Computed values

* Hf substituting for one Si atom at a depth of 3.1 Å in Si-terminated PtSi(011), b < a < c setting: rev-vdW-DF2 height h of Hf above the top atoms of the bare surface -2.69 Å, distance of Hf from the ideal lattice position 0.43 Å, distance between Hf and the closest Pt atom 2.55 Å, distance between Hf and the closest Si atom 3.04 Å, net Bader charge of Hf 1.77 e, maximum relaxation distance of any host atom 0.60 Å
* Hf in place of one Al atom 2.7 Å below the Al-terminated γ-TiAl(110) surface, indices of the four-atom cell: rev-vdW-DF2 height h of Hf above the top atoms of the bare surface -2.67 Å, distance of Hf from the ideal lattice position 0.07 Å, distance between Hf and the closest Al atom 2.83 Å, distance between Hf and the closest Ti atom 2.86 Å, net Bader charge of Hf -0.05 e, maximum relaxation distance of any host atom 0.16 Å